First-principles data

r2SCAN molecular dynamics run on H-modified TiN(100) (2.8 H nm⁻² added to the bare surface), recoil ejection of TiH from the surface, TiH launched as a whole with 8.873 eV along the outward normal, its Ti having 5 bonds to surface N and lying 1.74 Å below the outermost atom, 0.71 nm² surface cell, T = 0 K, single trajectory finished: normal kinetic energy of TiH at 125.8 fs = 0.42 eV